With Hartree-Fock, we obtain for the neutral N self-interstitial in scandium aluminum nitride ScAl5N6 (space group P3m1) (cell size N_atoms = 48) a net spin magnetic moment per cell of 1 μB and a highest spin moment of any atom of 0.374 μB.